Calculated properties

- CH3CH2CH2CH2 adsorbed on Rh(211): rev-vdW-DF2 net atoms-in-molecules (AIM) charge of the adsorbate -0.15 e, adsorption-induced work function shift Δφ for a surface area of 1.07 nm² per adsorbate -0.40 eV, largest harmonic frequency of the adsorbed species 3002 cm⁻¹
- CH2C(CH2)N adsorbed on the Si-terminated NiSi2(111) surface: rev-vdW-DF2 net atoms-in-molecules (AIM) charge of the adsorbate -1.88 e, adsorption-induced work function shift Δφ for a surface area of 1.15 nm² per adsorbate -0.26 eV, largest harmonic frequency of the adsorbed species 3039 cm⁻¹
- hexafluorobutadiene adsorbed on Ru(0001), with a full layer of H in fcc hollows, coverage 0.99 per nm², intact: r²SCAN+rVV10 (remark: at best metastable, as a reacted form is lower in r2SCAN+rVV10) net QTAIM charge of the adsorbate -0.02 e, work function change upon adsorption -0.25 eV
- 1-dimethylamino-2-propanol adsorbed on hydroxylated α-Al2O3(0001), with 15.3 bridging OH per nm², undissociated, 0.73 molecules/nm²: r²SCAN+rVV10 net QTAIM charge of the adsorbate 0.01 e, adsorption-induced vacuum level shift -0.26 eV